With r2SCAN+rVV10, we obtain for the sodium neodymium thulium telluride Na3Nd2TmTe6 (C2/m, #12) a mean Bader basin volume (Na) of 10.1 Å³, a mean Bader basin volume (Nd) of 21.2 Å³, a mean Bader basin volume (Tm) of 16.7 Å³ and a mean Bader basin volume (Te) of 49.1 Å³.
With r2SCAN+rVV10, we obtain for Nb2 Pd1 S2 Se4 (C2/m, #12) a mean Bader basin volume (Pd) of 18.4 Å³, a mean Bader basin volume (Nb) of 12.4 Å³, a mean Bader basin volume (Se) of 25.5 Å³ and a mean Bader basin volume (S) of 23.9 Å³.